{"formula": "Al3Sc", "sg": "Pm-3m", "case": "isolated [100] wire in vacuum, 0.65 nm in diameter,, 8-atom Al6Sc2 repeat unit, axial transport at 300 K", "xc": "RPBE on rescaled r²SCAN geometries", "remark": "not checked against measurements", "ballistic conductance at E − EF = -0.2 eV [G₀]": 2.54, "ballistic conductance at E − EF = -0.1 eV [G₀]": 3.50, "ballistic conductance at E − EF = +0.1 eV [G₀]": 2.37, "ballistic conductance at E − EF = +0.2 eV [G₀]": 3.09}